compound, system, method, remark, result
"amorphous multicomponent oxide with In, Ga and Zn cations in a mole ratio of 2:1:3", "O atom (bonded to 1 In, 1 Ga and 1 Zn; to 2 In, 1 Ga and 1 Zn without the defect; 2.39 Å from the defect) at an O vacancy holding two H (charge 0; as two H on metals; the missing O was bonded to 4 In; nearest metals In at 2.2 Å, In at 2.3 Å, In at 2.4 Å, In at 2.8 Å and Zn at 3.0 Å)", LAK on r²SCAN geometries, such values missed their lab check; a learned potential made the glass, quadrupole coupling C_Q of ¹⁷O 4.83 MHz
amorphous In-Zn oxide (In:Zn = 2:1), "O atom (bonded to 3 In and 1 Zn; 3.14 Å from the defect) at an O vacancy with one H 2.7 Å away (charge -1; as H on metal; the missing O was bonded to 3 In and 1 Zn; the metals nearest to the vacant site are In at 1.5 Å, In at 2.1 Å, Zn at 2.2 Å, In at 2.4 Å and In at 3.7 Å)", r2SCAN, "such values missed their lab check; a learned potential made the glass; it may ionize in a larger cell; metals trap two of the electrons, and in HSE06 such forms are almost never as stable as charge +1; the sign means little, as η is near 1", quadrupole coupling C_Q of ¹⁷O -2.29 MHz; field-gradient asymmetry η 0.97
"amorphous multicomponent oxide with In, Ga and Zn cations in a mole ratio of 1:1:4", "O atom (bonded to 1 In and 3 Zn at 1.92 to 2.30 Å), undefected host, quenched structure no. 5", r²SCAN with semicore states, such values missed their lab check; a learned potential made the glass, quadrupole coupling C_Q of ¹⁷O -2.01 MHz
amorphous Ga2O3, "O atom (bonded to 3 Ga at 1.84 to 2.13 Å) (the lower in coupling of 2 such), defect-free, quenched sample 7", LAK on r²SCAN geometries, "such values missed their lab check; a learned potential made the glass; the sign means little, as η is near 1", quadrupole coupling C_Q of ¹⁷O -4.85 MHz
"amorphous multicomponent oxide with In, Ga and Zn cations in a mole ratio of 2:3:1", "O atom (neighbours Ga at 1.86 Å (which has 5 O), Zn at 2.03 Å (5 O), In at 2.10 Å (6 O); 2.85 Å from the defect) at interstitial H (charge -1; as H on metal; nearest metals Zn at 1.7 Å, Zn at 2.0 Å, In at 2.4 Å, In at 2.8 Å and Ga at 3.6 Å)", HSE06 on r²SCAN geometries, such values missed their lab check; a learned potential made the glass; usually not the lowest form at this charge; includes a lasting rearrangement of the glass, quadrupole coupling C_Q of ¹⁷O 4.73 MHz; field-gradient asymmetry η 0.35
amorphous In-Ga oxide (In:Ga = 1:1), "O atom (bonded to 1 In and 2 Ga at 1.84 to 2.05 Å), defect-free, quenched sample 8", LAK on r²SCAN geometries, such values missed their lab check; a learned potential made the glass, quadrupole coupling C_Q of ¹⁷O 4.87 MHz
"amorphous multicomponent oxide with In, Ga and Zn cations in a mole ratio of 1:3:6", "O atom (bonded to 1 In and 3 Zn; 2.61 Å from the defect) at an O vacancy (charge 0; the missing O was bonded to 1 Ga and 3 Zn; nearest metals Zn at 1.4 Å, Ga at 1.6 Å, Zn at 2.4 Å, Zn at 2.6 Å and Zn at 3.3 Å)", HSE06 on r²SCAN geometries, such values missed their lab check; a learned potential made the glass; includes a lasting rearrangement of the glass, quadrupole coupling C_Q of ¹⁷O 2.60 MHz
"amorphous multicomponent oxide with In, Ga and Zn cations in a mole ratio of 10:1:1", "O atom (bonded to 3 In and 1 Ga at 1.87 to 2.44 Å), undefected host, quenched structure no. 7", r²SCAN with semicore states, such values missed their lab check; a learned potential made the glass, quadrupole coupling C_Q of ¹⁷O 3.41 MHz
a-InGaO (In:Ga = 1:5), "O atom (bonded to 2 In and 2 Ga at 1.91 to 2.23 Å), undefected host, quenched structure no. 3", r²SCAN with semicore states, such values missed their lab check; a learned potential made the glass, quadrupole coupling C_Q of ¹⁷O -3.03 MHz
"amorphous multicomponent oxide with In, Ga and Zn cations in a mole ratio of 2:1:2", "O atom (bonded to 1 In, 1 Ga and 1 Zn; 3.51 Å from the defect) at an O vacancy (charge 0; the missing O was bonded to 1 Ga and 3 Zn; nearest metals Zn at 1.2 Å, Ga at 1.9 Å, Zn at 2.3 Å, Zn at 2.6 Å and Zn at 3.6 Å)", HSE06 on r²SCAN geometries, such values missed their lab check; a learned potential made the glass, quadrupole coupling C_Q of ¹⁷O 5.56 MHz
"amorphous multicomponent oxide with In, Ga and Zn cations in a mole ratio of 3:1:2", "O atom (of a hydroxyl; neighbours Zn at 1.92 Å (which has 4 O), Zn at 2.03 Å (5 O), Zn at 2.15 Å (4 O); H at 0.973 Å; 0.97 Å from the defect) at interstitial H (charge +1; as a hydroxyl; nearest metals Zn at 2.4 Å, Zn at 2.5 Å, Zn at 2.7 Å, Zn at 2.8 Å and Ga at 3.1 Å)", HSE06 on r²SCAN geometries, such values missed their lab check; a learned potential made the glass, quadrupole coupling C_Q of ¹⁷O -5.81 MHz; field-gradient asymmetry η 0.71
a-In2O3, "O atom (bonded to 3 In; 3.15 Å from the defect) at interstitial H (charge -1; as H on metal; nearest metals In at 1.9 Å, In at 2.8 Å, In at 2.8 Å, In at 3.1 Å and In at 3.5 Å)", r2SCAN, "such values missed their lab check; a learned potential made the glass; usually not the lowest form at this charge; the sign means little, as η is near 1", quadrupole coupling C_Q of ¹⁷O 3.60 MHz; field-gradient asymmetry η 0.98